Simulation summary

We ran PBEsol+DMFT on Cu substituting for Ta (site 2 of 2) in 4Hb-TaSe2 (P63/mmc) (1 in 12) and found that its largest local d moment surviving at long times in the paramagnet is 0.011 μB and its largest instantaneous d-shell moment m_inst is 0.323 μB.

We ran PBEsol+DMFT on the (010) Mn₂Rh₃Ge surface (Cmmm, #65) (thickness t = 6.4 Å) and found that its largest local d moment surviving at long times in the paramagnet is 4.068 μB and its largest instantaneous d-shell moment m_inst is 4.154 μB.

We ran PBEsol+DMFT on CuCo2Sn2 (Pmma) and found that its largest local d moment surviving at long times in the paramagnet is 0.270 μB and its largest instantaneous d-shell moment m_inst is 1.377 μB.

When MgZnPbMnO₆ (R3, #146) is calculated with PBEsol+DMFT, the largest local d moment surviving at long times in the paramagnet is 2.954 μB and the largest instantaneous d-shell moment m_inst is 3.162 μB.

When CaRhP (P2₁3, #198) is calculated with PBEsol+DMFT, the largest local d moment surviving at long times in the paramagnet is 0.010 μB, the largest instantaneous d-shell moment m_inst is 1.095 μB and the effective mass enhancement is 1.044.

When Ca₅MnP₄ (Cm, #8) is calculated with PBEsol+DMFT (remark: not the ground state), the largest local d moment surviving at long times in the paramagnet is 4.638 μB and the largest instantaneous d-shell moment m_inst is 4.681 μB.

We ran PBEsol+DMFT on the (100) surface of HfCo4As2 (P42/mnm) (10.4 Å film) and found that its largest local d moment surviving at long times in the paramagnet is 1.256 μB, its largest instantaneous d-shell moment m_inst is 1.741 μB and its effective mass enhancement is 2.210.

We ran PBEsol+DMFT on Y₂CoNi₃Ge₄ (P4̄m2, #115) and found that its largest local d moment surviving at long times in the paramagnet is 0.484 μB, its largest instantaneous d-shell moment m_inst is 1.473 μB and its effective mass enhancement is 1.436.

When Sr3Ti2RuO9 (P-3m1) is calculated with PBEsol+DMFT, the largest local d moment surviving at long times in the paramagnet is 1.592 μB and the largest instantaneous d-shell moment m_inst is 2.003 μB.

When a substitutional Mn impurity at the Y site in Y₂C₃N₆ (C2/m, #12) (12.5% Mn doping) is calculated with PBEsol+DMFT, the largest local d moment surviving at long times in the paramagnet is 4.018 μB and the largest instantaneous d-shell moment m_inst is 4.108 μB.

When V3Cr4W (Im-3m) is calculated with PBEsol+DMFT, the largest local d moment surviving at long times in the paramagnet is 0.161 μB, the largest instantaneous d-shell moment m_inst is 1.935 μB and the effective mass enhancement is 1.225.

We ran PBEsol+DMFT on the (112̄0) MgSc₂MnO₆ surface (R3̄, #148) (thickness t = 7.9 Å) and found that its largest local d moment surviving at long times in the paramagnet is 2.951 μB and its largest instantaneous d-shell moment m_inst is 3.142 μB.